PdSiS$_{3}$ (#65) / HSE / calculated lowest direct bandgap: 2.41 eV
Mo$_{2}$SrO$_{7}$ (#36) / r²SCAN / calculated lowest direct bandgap: 2.49 eV
TaAg$_{2}$SbO$_{6}$ (#74) / HSE / calculated lowest direct bandgap: 2.88 eV
Cs$_{2}$TeI$_{4}$Cl$_{2}$ (#12) / HSE / calculated lowest direct bandgap: 2.50 eV
FeBiO$_{4}$ (#109) / HSE / calculated lowest direct bandgap: 1.36 eV / ρ: 7.60 g/cc / energy relative to competing phases: 99 meV atom⁻¹
AlCd$_{2}$AsS$_{2}$ (#44) / HSE / calculated lowest direct bandgap: 2.16 eV
NiSb$_{3}$O$_{6}$ (#147) / r2SCAN+U+rVV10 / calculated lowest direct bandgap: 2.59 eV
RaSnF₆ (F4̄3m, #216) / HSE / calculated lowest direct bandgap: 7.97 eV